* Ni$_{2}$Si (Pnma, No. 62), random substitution of silicon by nickel, 6.2 per 100 lattice sites, or 19% of the Si sites, begun with parallel moments: DFT (PBEsol) average local moment magnitude 0.00 Bohr magnetons, largest absolute magnetic moment on any atom 0.04 Bohr magnetons
* amorphous Ni$_{45}$Al$_{30}$N$_{25}$ (a-Ni$_{45}$Al$_{30}$N$_{25}$), melt-quenched, begun with parallel moments: LDA on PBEsol geometries (remark: its elements have begun to separate, so it may depend on the cell's size; a learned potential made the glass) mean magnitude of the local magnetic moments 0.00 Bohr magnetons, maximum absolute atomic magnetic moment 0.23 Bohr magnetons
* amorphous Ni$_{36}$Al$_{24}$O$_{40}$ (a-Ni$_{36}$Al$_{24}$O$_{40}$), melt-quenched, begun with parallel moments: DFT (PBEsol) (remark: its elements have begun to separate, so it may depend on the cell's size; one sample has a void; a learned potential made the glass) mean magnitude of the local magnetic moments 0.23 Bohr magnetons, maximum absolute atomic magnetic moment 0.92 Bohr magnetons
* Ru (P63/mmc), randomly placed Mn atoms on Ru sites, 12.0 per 100 lattice sites, begun with parallel moments: r2SCAN on PBEsol geometries (remark: some moments ended antiparallel, which may not be the lowest order; this functional tends to overestimate metals' moments) average local moment magnitude 0.49 Bohr magnetons, largest absolute magnetic moment on any atom 2.94 Bohr magnetons